Computed values

| Crystal | Theory | Valence offset (film less substrate) [eV] | Conduction offset (film less substrate) [eV] |
|---|---|---|---|
| SrTiO$_{3}$ (100) on ZnAs$_{2}$ (100) | r2SCAN+rVV10 with HSE06 band edges | -2.98 | -0.520 |
| NiF$_{2}$ (100) on ZnF$_{2}$ (100) | r2SCAN+rVV10 with HSE06 band edges | 1.28 | 1.11 |
| Fm-3m MgO(100) on F-43m CdSe(110) | r2SCAN+rVV10 with HSE06 band edges | -1.12 | 4.18 |
| Lu$_{2}$Si$_{2}$O$_{7}$ (110) on RbO (011) | r2SCAN+rVV10 with HSE06 band edges | -2.96 | 0.265 |
| WS$_{2}$ (0001) on MoSe$_{2}$ (0001) | r2SCAN+rVV10 with HSE06 band edges | -0.256 | -0.153 |
| MgBe$_{2}$N$_{2}$ (10$\bar{1}$1) on AgAlTe$_{2}$ (101) | r2SCAN+rVV10 with HSE06 band edges | -0.687 | 2.78 |
| KI (100) on CsPbF$_{3}$ (100) | r2SCAN+rVV10 with HSE06 band edges | -0.547 | 1.40 |
| ZnSiN$_{2}$ (100) on GaS (0001) | r2SCAN+rVV10 with HSE06 band edges | -0.730 | 1.87 |